Computed values

We ran B3LYP-D4/C-PCM on the third intermediate in the aqueous cleavage of the Si-O bond of Si(OSiH3)2(NH2)-OSiH3 (a cluster model of silicon oxynitride) by HF with H3O⁺ (3 further explicit waters, etchant at 1 mol/L, its parts already together, associative path; at this point: adduct) and found that its r(Si–O_leaving) is 1.904 Å, its internuclear separation R(Si–F) of the new bond is 1.679 Å and its ∠(new ligand–central atom–leaving group) is 85 °.

When the point defect Ga<sub>i</sub> in GaP (ground-state configuration in each charge state) is calculated with DD-r2SCAN (remark: not checked against measurements), the triple donor level (+3/+2) above E<sub>v</sub> is 0.24 eV, the ∂(ε(+3/+2) − E<sub>VBM</sub>)/∂P is -13 meV/GPa and the ∂(E<sub>CBM</sub> − ε(+3/+2))/∂P is -5 meV/GPa.

We ran r2SCAN on GaN (wurtzite), Mg content 8.33% and Ti content 8.33% of cation sites ((0001)-oriented film at 0% biaxial strain, single Ga<sub>40</sub>Mg<sub>4</sub>Ti<sub>4</sub>N<sub>48</sub> special quasirandom structure) (remark: not checked against measurements) and found that its c-axis longitudinal speed of sound under open-circuit conditions is 7.86 km s⁻¹.

When antipolar orthorhombic (Pbca) HfO2 with Sr on 3.12% of the cation sites and compensating vacancies on 1.56% of the O sites (clamped to the polar phase's (001) plane at -3% biaxial strain, in its own lowest orientation, one quasi-random Hf31SrO63 cell) is calculated with PBEsol (remark: not checked against measurements), the total energy relative to the ferroelectric orthorhombic (Pca2_1) film is -86.5 meV per formula unit.

When the point defect Sc<sub>Si</sub> in beta-Si<sub>3</sub>N<sub>4</sub> (P6<sub>3</sub>/m, hexagonal) is calculated with r2SCAN with HSE06 band edges (remark: a further charge may be stable; this method missed its lab check), the maximum stable charge state, q<sub>max</sub> is 0.00 e.

When a shorted capacitor of polar (Pca21) Hf0.5Zr0.5O2 (001) between Mo(110) electrodes (8 cation planes thick, ordered alloy, at -1% biaxial strain, bcc Mo strained to fit the film, abrupt single-domain model, polarization counted from cubic fluorite, planes counted from the interface that the polarization points away from) is calculated with r2SCAN+rVV10 (remark: not checked against measurements), the out-of-plane component of the cation–anion relative polar displacement for cation layer 2 is 0.28 Å, the out-of-plane component of the cation–anion relative polar displacement for cation layer 3 is 0.30 Å, the out-of-plane component of the cation–anion relative polar displacement for cation layer 4 is 0.30 Å, the out-of-plane component of the cation–anion relative polar displacement for cation layer 5 is 0.30 Å, the out-of-plane component of the cation–anion relative polar displacement for cation layer 6 is 0.31 Å and the out-of-plane component of the cation–anion relative polar displacement for cation layer 7 is 0.31 Å.

We ran HSE06 on r2SCAN geometries on an O atom (bonded to 1 Ga and 2 Zn; 3.28 Å from the defect) at an O vacancy (charge 0; the missing O was bonded to 3 In and 1 Zn; nearest metals In at 1.5 Å, Zn at 1.8 Å, In at 2.3 Å, In at 2.9 Å and Zn at 3.3 Å) in amorphous In-Ga-Zn oxide (In:Ga:Zn = 5:1:6) (remark: such values missed their lab check; a learned potential made the glass; the sign means little, as η is near 1) and found that its C_Q(¹⁷O) is -4.39 MHz.

We ran r2SCAN+rVV10 on polar orthorhombic Hf<sub>0.5</sub>Zr<sub>0.5</sub>O<sub>2</sub> (space group 29) with cation-site Sc at 12.5% and compensating O vacancies on 3.12% of the O sublattice (one Hf<sub>14</sub>Zr<sub>14</sub>Sc<sub>4</sub>O<sub>62</sub> quasi-random supercell as a single-domain (001) film, equibiaxial strain of +2%, Voigt axes set with 1 on the long axis and 3 on the polarization vector counted from the fluorite structure) (remark: not checked against measurements) and found that its elastic constant C<sub>11</sub> is 257 GPa, its elastic constant C<sub>22</sub> is 352 GPa, its elastic constant C<sub>33</sub> is 366 GPa, its elastic constant C<sub>23</sub> is 109 GPa, its elastic constant C<sub>13</sub> is 81 GPa and its elastic constant C<sub>12</sub> is 75 GPa.

We ran PBEsol on rescaled r2SCAN geometries (VASP) on N on As's site at the coherent twin boundary on (111) in GaAs (F-43m, cubic) (rotational twin, charge state 0) (remark: not checked against measurements) and found that its segregation energy at the site closest to the fault plane (negative = bound) is 0.004 eV and its segregation energy at the lowest-energy site near the fault (negative = bound) is 0.004 eV.

When the gas-phase conversion of ZnCl<sub>2</sub> to Zn(SiH<sub>3</sub>)Cl via silylation by SiH<sub>4</sub> with release of HCl is calculated with transition-state theory with Eckart tunneling on ωB97M-V//ωB97X-D3(BJ) (remark: not checked against measurements), the log10 P<sub>rxn</sub> (per collision, T = 100 °C, high-pressure limit) is -24.7, the log10 P<sub>rxn</sub> (per collision, T = 200 °C, high-pressure limit) is -20.0, the log10 P<sub>rxn</sub> (per collision, T = 300 °C, high-pressure limit) is -16.9 and the log10 P<sub>rxn</sub> (per collision, T = 400 °C, high-pressure limit) is -14.6.

When the dissociation of adsorbed CpH into adsorbed Cp and H on the Al-terminated Al<sub>3</sub>Ti(110) surface is calculated with r2SCAN+rVV10//rev-vdW-DF2 (remark: the same calculation in rev-vdW-DF2 missed its lab check), the barrier height from the adsorbed reactant to the transition state is 0.71 eV and the transition-state energy referenced to the vapour-phase reactant is -0.14 eV.

When a Zn atom (bonded to 4 O; to 5 O without the defect; 3.87 Å from the defect) at an O vacancy (charge 0; the missing O was bonded to 1 In, 1 Ga and 1 Zn; nearest metals Zn at 1.5 Å, Ga at 1.7 Å, In at 2.1 Å, Ga at 2.9 Å and Zn at 3.5 Å) in a-In–Ga–Zn–O with cation ratio In:Ga:Zn = 2:1:1 is calculated with LAK on r2SCAN geometries (remark: such values missed their lab check; a learned potential made the glass), the C_Q (e²qQ/h) of ⁶⁷Zn is -23.3 MHz.

We ran scalar-relativistic PBE0 on an isolated Mn⁰–Mo⁰ atom pair (lowest-energy state found, with respect to the isolated atoms) (remark: not checked against measurements) and found that its pair interaction energy at an interatomic distance of 0.6 Å is 960.5 eV, its pair interaction energy at an interatomic distance of 0.7 Å is 525.9 eV, its pair interaction energy at an interatomic distance of 0.8 Å is 289.7 eV, its pair interaction energy at an interatomic distance of 0.9 Å is 164.4 eV, its pair interaction energy at an interatomic distance of 1 Å is 95.34 eV and its pair interaction energy at an interatomic distance of 1.1 Å is 55.56 eV.

We ran r2SCAN on an O atom (neighbours Ga at 1.85 Å (which has 4 O), Zn at 1.89 Å (3 O), Zn at 1.97 Å (4 O); 2.65 Å from the defect) at interstitial H (charge 0; as H on metal; nearest metals Zn at 1.7 Å, Zn at 1.7 Å, Ga at 3.1 Å, Ga at 3.2 Å and Zn at 3.4 Å) in amorphous form of InGaZnO<sub>4</sub> (remark: a learned potential made the glass; the structure isn't a minimum in HSE06; this form is never the stable one in HSE06) and found that its isotropic ¹⁷O hyperfine constant a<sub>iso</sub> is -9.7 MHz, its oxygen-17 principal hyperfine parameter A of smallest magnitude is 5.1 MHz, its ¹⁷O hyperfine principal value (intermediate in magnitude) is 5.1 MHz and its principal value of A(¹⁷O) with the largest magnitude is -39.3 MHz.

When the point defect F<sub>i</sub> in m-HfO<sub>2</sub> (total magnetic moment 1 μB for q = 0 and 0 μB for q = -1, metastable configuration at q = 0) is calculated with r2SCAN (remark: this method missed its lab check), the acceptor level (0/-1) above E<sub>v</sub> is 0.58 eV and the acceptor level (0/-1) below E<sub>c</sub> is 4.01 eV.

We ran r2SCAN+rVV10//rev-vdW-DF2 on the reaction HF* → F* + H* on Si-terminated tetragonal MoSi2(112) precovered with 14.5 F per nm² (1.24 nm² cell) (remark: the same calculation in rev-vdW-DF2 missed its lab check on clean surfaces' barriers; the surface itself rearranges; an adsorbed state may be short-lived; the layer has a lower arrangement that the search missed; the layer rearranges into a higher form than its reference, and a lower one may exist; may include a further rebuilding of the surface) and found that its barrier height from the adsorbed reactant to the transition state is 0.90 eV.

We ran ωB97M-V//r2SCAN+rVV10 on the reaction O-[C3H9Si]* + HfCp2Cl2 → O-Hf(C5H5)2Cl* + [C3H9Si]Cl (HfCp2Cl2 = dichlorobis(cyclopentadienyl)hafnium) at a full inhibitor layer of (dimethylamino)trimethylsilane (bound by SiMe3(NMe2) + H* → SiC3H9* + C2H7N; 2.8 per nm²) on non-crystalline SiO<sub>2</sub> with 4.1 surface OH groups per square nanometer (1.45 nm² supercell) (remark: not checked against measurements; a higher saddle may lie on the way; one patch of a glass that a learned potential made; the slab has a lower form) and found that its ΔE‡ relative to the separated reactants is 1.78 eV and its activation barrier from the adsorbed state is 2.54 eV.

We ran ωB97M-V//ωB97X-D3(BJ) on the gas-phase dissociation GeH2(CO) → GeH2 + CO (remark: not checked against measurements) and found that its energy required to break the bond at T = 0 K is 0.62 eV.

We ran scalar-relativistic MP2 on an isolated Mg⁰–Kr⁰ atom pair (b = 0 trajectory on the lowest electronic state found, as a function of relative translational energy) (remark: not checked against measurements) and found that its closest-approach distance at 1 eV is 2.439 Å, its closest-approach distance at 3 eV is 2.011 Å, its closest-approach distance at 10 eV is 1.631 Å, its closest-approach distance at 30 eV is 1.315 Å, its closest-approach distance at 100 eV is 0.964 Å and its closest-approach distance at 300 eV is 0.708 Å.

We ran LAK on NaIrO3 (Cmcm) (r2SCAN structure, axes a < c < b) and found that its mean Fermi velocity v<sub>F</sub> is 3.10 ×10⁵ m/s.

We ran optB88-vdW//rev-vdW-DF2 on the dissociation of adsorbed C<sub>2</sub>H<sub>6</sub> into adsorbed C<sub>2</sub>H<sub>5</sub> and H on the N/Ti-terminated TiN(100) surface (remark: not checked against measurements) and found that its reaction energy for separately adsorbed reactants and products is 0.95 eV.

When initially bare NiAl(110), after adsorbing 4.3 H per nm² (0.92 nm² cell) is calculated with r2SCAN+rVV10 (remark: from a provisional projection), the initial mean ICOHP of intact Al–Ni backbonds, surface Al later bonded to 1 added H is -1.42 eV and the mean ICOHP per intact Al–Ni back bond in the modified surface, surface Al carrying 1 added H is -1.31 eV.

We ran DD-r2SCAN on the H<sub>i</sub>-Ag<sub>Si</sub> complex in Si (N↑ − N↓ equivalent to 2 μB at q = 0 and 1 μB at q = -1) (remark: the spin is unsure; such barriers missed their lab check, and real ones can be far lower) and found that its Marcus barrier for electron capture in charge state 0 is 0.13 eV and its Marcus hole-capture barrier, q = -1 is 0.72 eV.

We ran r2SCAN on r2SCAN+rVV10 geometries on the reaction Si-F + H2O → Si-OH + HF of one molecule with one Si-F bond in fluorosilicate glass (SiOF) with 7% F (modelled as Si36F8O68) (at one 1.58 Å bond picked as typical, with the attacked Si bonded to F at 1.58, O at 1.60, O at 1.61 and O at 1.61 Å, and the leaving F to 1 Si) (remark: the same calculation in r2SCAN+rVV10 missed its lab check on reaction energies; the glass is a bond-switching model) and found that its energy of reaction (referenced to the free gas and pristine glass, with the byproduct desorbed to the gas phase, negative when favorable) is 0.34 eV.

When the gas-phase dissociative electron attachment e⁻ + SiMeEt → SiMe + C2H5⁻ is calculated with r2SCAN-D4//ωB97X-D3(BJ) (remark: not checked against measurements), the thermochemical reaction threshold ΔE(0 K) is 3.15 eV.

When an isolated pair of neutral B and Bi atoms (lowest electronic state found, relative to the separate atoms) is calculated with scalar-relativistic CCSD(T) (remark: not checked against measurements; lacks spin-orbit coupling, which matters here), the pair interaction energy at an interatomic distance of 0.8 Å is 147.1 eV, the pair interaction energy at an interatomic distance of 0.9 Å is 92.19 eV, the pair interaction energy at an interatomic distance of 1 Å is 58.93 eV, the pair interaction energy at an interatomic distance of 1.1 Å is 37.91 eV, the pair interaction energy at an interatomic distance of 1.2 Å is 24.15 eV and the pair interaction energy at an interatomic distance of 1.3 Å is 14.94 eV.

We ran rev-vdW-DF2 on Al(Me-amd)(C2H5) adsorbed on Al/Sc-terminated Al3Sc(111) (Me-amd: N,N'-dimethylacetamidinate) and found that its shortest adsorbate-surface Al-Al bond length is 2.75 Å, its shortest Al–Sc bond length between adsorbate and surface is 3.03 Å, its shortest N–Sc bond length between adsorbate and surface is 2.44 Å, its maximum Al–C bond distance in the adsorbate is 2.43 Å, its max. C-C bond length (adsorbate) is 1.53 Å and its maximum Al–N bond distance in the adsorbate is 2.00 Å.

We ran r2SCAN+rVV10 on pseudomorphic Ir on Hf(0001) (3 monolayers) (remark: the slab's magnetism may be an artefact) and found that its Φ is 4.95 eV, its minimum first-layer–substrate Hf distance is 2.70 Å, its top-layer spin magnetic moment per atom (Hirshfeld, absolute value) is 1.12 μB and its d-band centre of the outermost atomic layer, referenced to the Fermi energy is -1.90 eV.

When an O atom (bonded to 3 Ga; 2.86 Å from the defect) at an O vacancy holding one H (charge +1; as H on metal; the missing O was bonded to 1 In and 3 Ga; nearest metals Ga at 2.0 Å, In at 2.3 Å, Ga at 2.4 Å, Ga at 2.9 Å and In at 3.6 Å) in amorphous In-Ga oxide (In:Ga = 1:5) is calculated with HSE06 on r2SCAN geometries (remark: such values missed their lab check; a learned potential made the glass), the C_Q(¹⁷O) is 6.02 MHz.

We ran r2SCAN+rVV10 on the reaction Si-Si + NH3 → Si-NH2 + H-Si of one molecule with one Si-Si bond in amorphous SiO_x network with stoichiometry x = 1.5 (represented by Si<sub>44</sub>O<sub>66</sub>) (at one 2.36 Å bond picked for a low product, with the attacked Si bonded to 2 O and 2 Si, and the leaving Si to 2 O and 2 Si at angles of 97°, 115° and 117° to the bond, at the transition state) (remark: the glass is a bond-switching model; other bonds change too) and found that its magnitude of the imaginary frequency with all other glass atoms fixed is 1418 cm^-1, its d(Si_attacked–Si_leaving) is 2.56 Å, its distance of the molecule's nitrogen atom from the attacked silicon atom is 1.78 Å, its distance between the N of the molecule and the transferred H is 1.48 Å and its distance between the leaving-group silicon and the transferring hydrogen is 2.23 Å.

When a Zn atom (bonded to 4 O; 3.51 Å from the defect) at interstitial H (charge -1; as H on metal; nearest metals Zn at 1.7 Å, Zn at 1.7 Å, Zn at 2.5 Å, Zn at 2.7 Å and Zn at 2.8 Å) in amorphous In-Zn oxide (In:Zn = 1:3) is calculated with HSE06 on r2SCAN geometries (remark: such values missed their lab check; a learned potential made the glass; usually not the lowest form at this charge), the C_Q (e²qQ/h) of ⁶⁷Zn is -12.8 MHz.

We ran HSE06 on r2SCAN geometries on an In atom (bonded to 5 O; 3.77 Å from the defect) at an O vacancy holding one H (charge -1; as H on metal; the missing O was bonded to 1 Ga and 3 Zn; nearest metals Ga at 1.7 Å, Zn at 2.0 Å, Zn at 2.7 Å, Zn at 3.1 Å and Zn at 3.2 Å) in a-In–Ga–Zn–O with cation ratio In:Ga:Zn = 1:3:6 (remark: such values missed their lab check, which had only other elements; a learned potential made the glass; it may ionize in a larger cell; metals trap two of the electrons, and in HSE06 such forms are almost never as stable as charge +1) and found that its ¹¹⁵In NQCC (C_Q) is -192 MHz.